Computed values

AlVO4 in P2/c, no. 13 | r2SCAN+rVV10 | D_calc: 4.34 g/cm^3 | decomposition energy ΔEd (compound minus competing phases): 32 meV per atom | E_coh per atom: 6.20 eV per atom
Nowotny–Juza LiMgAs | r2SCAN+rVV10 | volume: 19.4 Å³/atom
thortveitite-type Sc2Ge2O7 | r2SCAN, of the electrons alone, at long wavelengths | n: 1.891 | optical anisotropy Δn: 0.052 [lab value: refractive index 1.847]
Au4Tl3 in R-3m | r2SCAN | calculated energy gap: 0.00 eV
Li5TlB4 in Pmm2, no. 25 | r2SCAN | logarithmic moment ω_log of the Eliashberg spectral function at the r2SCAN level: 21.7 meV | defect-free London length λL with the r2SCAN functional: 48 nm | coherence length ξ of the defect-free superconductor calculated with the r2SCAN functional: 248 nm | r2SCAN superconducting gap anisotropy on the Fermi surface: 272 % | r2SCAN product λ⟨ω²⟩ of EPC constant and mean square phonon frequency: 1579 meV² | superconducting thermodynamic critical field Bc at T = 0 K: 21 mT
KGa2I3Br4 in P1 | r2SCAN+rVV10 | decomposition energy ΔEd (compound minus competing phases): 15 meV per atom
K2AgSb in Cmcm, no. 63 | HSE06 | calculated min. direct gap: 1.94 eV | D_calc: 3.65 g/cm^3 | decomposition energy ΔEd (compound minus competing phases): -33 meV per atom
Hg2Mo3Te3 in P-6m2, no. 187 | r2SCAN+rVV10 | total magnetic moment per atom: 0.00 μ_B/atom
Ba2CaBr3Cl3 in P-62m, no. 189 | r2SCAN+rVV10 | ε(0): 10.8
NbGeSb in P4/nmm, no. 129 | PBEsol | volume: 18.7 Å³/atom
UPt4Ge12 in Im-3 | r2SCAN | volume: 18.9 Å³/atom
Bi2InAlSe5 in P3m1, no. 156 | optB86b-vdW | total magnetic moment per atom: 0.00 μ_B/atom
CsTlF4 in P4/mmm, no. 123 | r2SCAN | D_calc: 5.29 g/cm^3 | decomposition energy ΔEd (compound minus competing phases): 48 meV per atom | E_coh per atom: 3.41 eV per atom [lab value: CsTlF4 (Pca21): density 5.86 g/cm³ (X-ray)]
Mg2TaCu3P4 in P-42m, no. 111 | LDA | D_calc: 5.09 g/cm^3
orthorhombic Sr2Si | r2SCAN+rVV10 | total magnetic moment per atom: 0.00 μ_B/atom
Rb2Cr3Se4 in Cm, no. 8 | r2SCAN+rVV10 (remark: the magnetic order is undecided) | total magnetic moment per atom: 0.00 μ_B/atom
As2Te2S in R-3m, no. 166, temperature: 600 | a constant relaxation time in r2SCAN with spin-orbit coupling | S (undoped, T = 600 K): -60 μV/K
Cs2ZrO3 in Cmcm, no. 63 | r2SCAN | total magnetic moment per atom: 0.00 μ_B/atom
YbAu2In in Fm-3m, no. 225 | r2SCAN | bulk resistivity at room temperature: 17.5 μΩ·cm
NiSiSe in Pca21, no. 29 | r2SCAN, of the electrons alone, at long wavelengths | n: 4.904 | optical anisotropy Δn: 0.017
BiSbCl6 in Fddd | r2SCAN+rVV10 | volume: 28.9 Å³/atom
WO3N in I4mm, no. 107 | r2SCAN+D4 | volume: 19.9 Å³/atom
Ca2CoH6 in Fm-3m | r2SCAN | formation enthalpy: -0.58 eV per atom
CeLuCo4 in F-43m, no. 216 | a learned potential, quasi-harmonic to first order, on a structure that the potential relaxed and DFT didn't | MLIP-predicted c-axis CTE at room temperature: 14.3 ×10⁻⁶ K⁻¹